{"formula": "Cl-decorated Σ9 [1-10] (221) symmetrical tilt GB in CsCl-type RuAl (Cl on Ru sites)", "case": "solute coverage 1.25 atoms/nm²", "xc": "r²SCAN + Landauer transport", "remark": "this method missed its lab check on pure metals' clean boundaries; may not be converged", "ΔRA relative to the clean boundary [fΩ m²]": 0.322, "specific resistance [fΩ m²]": 1.17, "R̄ [%]": 61.8, "G/A (Landauer) [×10¹⁵ S/m²]": 0.5267}
{"formula": "pristine NiSi(010) in the Pnma setting with b as the smallest lattice parameter", "case": "O atom (bonded to H and C, and to Si of the surface) of intact adsorbed EtOH, at a coverage of 0.89/nm²", "xc": "r²SCAN ΔSCF on r²SCAN+rVV10 geometries", "remark": "not checked against measurements; the thin slab distorts; the surface is metastable, as it has a lower form", "core-level O 1s binding-energy shift (relative to O bonded to H and C in gaseous EtOH, after adding the adsorbate-free surface's work function) [eV]": -0.16, "initial-state part of the O 1s shift (relative to O bonded to H and C in gaseous EtOH, after adding the adsorbate-free surface's work function) [eV]": 3.38, "final-state (screening) part of the O 1s shift (relative to O bonded to H and C in gaseous EtOH, after adding the adsorbate-free surface's work function) [eV]": -3.54}
{"formula": "beta-Si3N4", "sg": "P63/m", "case": "interstitial Ti, net spin 1 μB at charge -1 and 0 μB at charge -2", "xc": "HISS", "remark": "one charge is never the lowest (negative U); a lower electronic state was found; such barriers missed their lab check, and real ones can be far lower", "classical e⁻ capture barrier (CCD curve crossing, q_initial = -1) [eV]": 0.00, "Marcus-theory energy barrier to electron capture, initial charge -1 [eV]": 0.00}
{"formula": "wurtzite BeO", "case": "stress-free, space group P63mc", "xc": "r²SCAN+rVV10", "remark": "not checked against measurements; the wurtzite cell's phonons weren't tested", "smallest lattice constant [Å]": 2.691, "median cell edge length [Å]": 2.691, "lattice constant along the longest crystallographic axis [Å]": 4.370, "V/f.u. [Å3]": 13.70, "largest deviation of an atom from its ideal position [Å]": 0.03}
{"formula": "4H-SiC", "sg": "P63mc", "case": "F on C's site next to P on C's site, 4H polytype, charge 0, on the C site with 4 Si at 1.89 Å, atom: F with 1 Si at 1.60 Å, part of the defect", "xc": "r²SCAN", "ground-state Bader charge of F [e]": -0.94}
{"formula": "WI2* dissociation to WI* + I* at the (110) surface of tungsten", "xc": "optB88-vdW//rev-vdW-DF2", "remark": "this method puts whole depositions too far uphill; a bond is so stretched that an adsorbate may be little more than its pieces; a pose with a barely broken bond is lower", "reaction energy with each species adsorbed separately [eV]": 0.14}
{"formula": "aluminum nitride", "sg": "No. 186", "case": "ordered In-for-Al substitution (1 per 8 Al sites), WZ structure, P3m1 Al7InN8 cell, charge state q = 0", "xc": "r²SCAN", "average lattice constant a (per host unit cell) [Å]": 3.158, "mean c lattice constant per host cell [Å]": 5.077, "volume change per In atom relative to the pure host [Å3]": 9.3}
{"formula": "amorphous InGaZnO_x (In/Ga/Zn molar ratio 1/1/2)", "case": "Zn atom (bonded to 5 O; 3.31 Å from the defect) at an O vacancy (charge 0; the missing O was bonded to 2 Ga and 1 Zn; nearest metals Ga at 1.5 Å, Ga at 1.8 Å, Ga at 3.2 Å, Zn at 3.3 Å and Zn at 3.4 Å)", "xc": "HSE06 on r²SCAN geometries", "remark": "such values missed their lab check; a learned potential made the glass; includes a lasting rearrangement of the glass", "⁶⁷Zn quadrupolar coupling constant C_Q [MHz]": -24.4}
{"formula": "Ru", "sg": "P63/mmc", "case": "adsorbed atomic F on the (0001) surface, unreconstructed, with the B step (close-packed, with a triangular microfacet), on the vicinal (01-19) surface with terraces 10.5 Å wide on average, between A and B steps in turn, one F per 8.1 Å of step, with F in the terrace's middle, in an hcp hollow, bonded to 3 Ru of the terrace", "xc": "r²SCAN+rVV10 on rescaled PBEsol geometries", "remark": "not checked against measurements", "ΔE vs. lowest-energy terrace site [eV]": 0.11}
{"formula": "a single Pt adatom on TiN(111), with a full layer of O in the places of the next N", "case": "unreacted with the surface", "xc": "r²SCAN+rVV10", "remark": "this method missed its lab check; rests on an intact structure that is metastable against reacting with the surface; an idealized termination", "energy gain on adsorption of an isolated atom, E(slab) + E(free atom) − E(adatom/slab) [eV]": 1.79}
{"formula": "gas-phase dissociation ScCl3(SMe2) → ScCl2(SMe2) + Cl", "xc": "B2GP-PLYP-D3(BJ)//ωB97X-D3(BJ)", "remark": "not checked against measurements", "dissociation energy at 0 K [eV]": 5.45}
{"formula": "gas-phase dissociative ionization e⁻ + PEt3 → PEt2 + C2H5⁺ + 2 e⁻", "xc": "B2GP-PLYP-D3(BJ)//ωB97X-D3(BJ)", "remark": "not checked against measurements", "thermochemical threshold at 0 K [eV]": 11.01}